Calculated properties

Compound  Symmetry  System  Theory  Remark  Result
Sc3SbTe2  #71  -  HSE06 hybrid DFT  -  lowest zone-center optical phonon frequency (negative if imaginary) 52.22 cm^-1
ordered Zr0.5Ti0.5Sb  #166  -  r2SCAN+SOC  -  N(E) within ~0.2 eV of EF 0.837 states/eV per atom; average electron speed at the Fermi level 3.468 10⁵ m/s
Ca2Pt3Sn  #166  -  SevenNet-l3i5 (machine-learned potential)  without LO-TO splitting  ω_max(Γ) 220 cm^-1
ordered CdS0.2Se0.6Te0.2  #160  pressurized to 2 GPa  HSE06 hybrid DFT  -  computed E_gap 0.87 eV
AgAlSiS4  #82  -  MACE-MPA-0 (machine-learned potential)  -  lowest zone-center optical phonon frequency (negative if imaginary) 62.26 cm^-1
RbTlO  #160  -  DFT (PBEsol)  -  ΔHf -0.91 eV/atom
ordered Mg0.5Cd0.5SiSb2  #82  -  DFT-LDA  -  mean atomic volume 29.2 Å³/atom
KRb2Sc3Te6  #8  -  DFT (PBEsol)  -  compression modulus 32 GPa
LaAg4  #139  -  r2SCAN meta-GGA  -  mass density 8.661 g/cm^3; mean NN distance 2.757 Å; length of lattice vector a 6.641 Å; c-axis length 4.959 Å; mean bond length between the Ag site and its 9 nearest neighbours 3.010 Å
Ag3AsO4  #218  -  DFT (PBEsol)  -  N(E) within ~0.4 eV of EF 0.316 states/eV per atom
TiMoRu3Ni3  #99  -  rVV10  -  N(E) within ~0.2 eV of EF 0.841 states/eV per atom
In2ZnGeN4  #6  -  HSE06 hybrid DFT  -  computed E_gap 0.97 eV
BaPd2Sn  #166  -  AM05  -  mean atomic volume 25.4 Å³/atom
Ca2BiIO6  #146  -  DFT (PBEsol)  doubtful: two programs disagree under PBEsol  ΔHf -1.74 eV/atom
V2CuRuNi2Ga2  C222  -  r2SCAN meta-GGA  without LO-TO splitting  ω_max(Γ) 295 cm^-1
ZrSn2SSe5  #156  -  rVV10  -  hole effective mass mh* harmonically averaged over directions 0.575 m₀; arithmetic mean of the Voigt and Reuss shear moduli 18.21 GPa; VRH-averaged elastic modulus E 46.48 GPa; C11 101.5 GPa; C12 27.08 GPa
Mn2CoAl  F-43m  +3% biaxial strain in the (110) plane, other dimensions held  r2SCAN meta-GGA  doubtful: the run may have ended in a false, metastable or unconverged electronic or spin state  lowest zone-center optical phonon frequency (negative if imaginary) 132.7 cm^-1
Ba2Ag  #164  -  DFT (PBEsol)  -  mean atomic volume 48.7 Å³/atom
ordered Ga0.5Al0.5P0.25Sb0.75  #156  -  r2SCAN meta-GGA  -  computed E_gap 0.29 eV
GdSnO  #129  -  r2SCAN meta-GGA  -  compression modulus 75 GPa
LaGaF6  #148  -  SevenNet-l3i5 (machine-learned potential)  doubtful  arithmetic mean of the Voigt and Reuss shear moduli 28.89 GPa; VRH-averaged elastic modulus E 77.77 GPa; C11 123.7 GPa; C12 52.18 GPa; C13 76.84 GPa; C33 99.10 GPa
MoC  Cmcm  -  vdW-DF2  without LO-TO splitting  ω_max(Γ) 479 cm^-1
Ti2CuB2  #127  -  TPSS  -  ΔHf -0.60 eV/atom
Ba2NiPt2  #164  -  PET-OMat-S (machine-learned potential)  -  ΔHf -0.41 eV/atom